DFT results

crystal, case, functional, remark, result
"MeOH adsorbed on GaN(0001), with H on three in four of the top Ga atoms", "coverage 0.95 per nm², intact", r2SCAN+rVV10, the slab has an unscreened polarization field, shortest O(adsorbate)-Ga(surface) bond length 2.00 Å; largest C-O bond length change upon adsorption 0.029 Å; largest O-H bond length change upon adsorption 0.019 Å; largest C-H bond length change upon adsorption -0.009 Å
O₃ on clean GaSb(110), 0.63 intact molecules per nm², r2SCAN+rVV10, "at best metastable, as a reacted form is lower in r2SCAN+rVV10; a bond of the surface opens", shortest O(adsorbate)-Ga(surface) bond length 1.92 Å; maximum adsorption-induced O–O bond length change 0.235 Å